transition-state theory on optB88-vdW//r2SCAN+rVV10 gives tetrakis(tert-butoxo)hafnium adsorbed on a full inhibitor layer of (dimethylamino)trimethylsilane (bound by SiMe3(NMe2) + H* → SiC3H9* + C2H7N; 2.5 per nm²) on OH-terminated amorphous HfO₂ (6.7 OH nm⁻²) (in-plane cell area 1.19 nm²) (remark: not checked against measurements; crowded by its periodic images; one patch of a glass that a learned potential made; with estimated vibrations) an Arrhenius E_des for intact molecular desorption at 250 °C of 1.29 eV, a log10 of the rate constant for non-dissociative desorption in s⁻¹ at 150 °C of 5.5, a log10 of the rate constant for non-dissociative desorption in s⁻¹ at 250 °C of 8.4 and a log10 of the rate constant for non-dissociative desorption in s⁻¹ at 350 °C of 10.4.
PBEsol on rescaled r2SCAN geometries gives interstitial F in TiAl (P4/mmm) (most stable site, F next to 1 Al and 4 Ti, F taken from F2 gas) (remark: not checked against measurements; run without spin, though r2SCAN would give the crystal moments) a heat of solution without zero-point correction of -1.90 eV and a zero-point-corrected dissolution energy (zero-point term from r²SCAN) of -1.86 eV.
vdW-DF2 predicts that benzaldehyde adsorbed on bare Cu(111) (1.14 intact molecules per nm²) (remark: the same calculation in r2SCAN+rVV10 missed its lab check) has an Ead (negative values indicate attraction to the surface) of -0.54 eV.
ωB97M-V//PBE0-D3(BJ) predicts that the gas-phase reaction Ta(CH3O)5 → TaO(CH3O)4 + CH3 (remark: not checked against measurements) has a ΔrH(298 K) of 369.0 kJ mol⁻¹.
DD-r2SCAN predicts that a complex of a N-site vacancy and B incorporated on the Al sublattice in 2H-aluminium nitride (most stable configuration of each charge state) (remark: not checked against measurements) has a minimum principal component of the elastic dipole tensor, charge state -1, Fermi level at the valence band maximum (positive for expansion) of -16.6 eV, an elastic dipole P_mid (intermediate eigenvalue, positive for outward expansion of the crystal), charge -1, EF = VBM of -0.3 eV and a maximum eigenvalue of the elastic dipole tensor Pij for q = -1 and EF = E_VBM (positive = expansive) of 7.2 eV.
DFT (r2SCAN) predicts that In on Hf's site in HfZrO4 (P-1) (an ordered alloy) has a Bader charge on In for defect charge state q = +1 of 2.03 e and a Bader charge on In for defect charge state q = -1 of 2.03 e.
r2SCAN+rVV10 gives an F atom (bonded to Ta; F-Ta 1.87 Å; one of 4 alike) of intact adsorbed TaF5 on amorphous SiO₂ with a surface OH density of 4.1 nm⁻² (at a coverage of 0.69/nm²) (remark: one small patch, and a learned potential made the glass; the surface is metastable, as it has a lower form) a vertical offset Δz from the highest non-H atom of the pre-adsorption surface of 2.3 Å.
optB88-vdW//rev-vdW-DF2 gives the reaction CHOH* → HCO* + H* on Mo/N-terminated β-Mo2N(001) (remark: not checked against measurements; the program warned about an electronic state) a ΔE of reaction with adsorbates at infinite separation of -1.05 eV.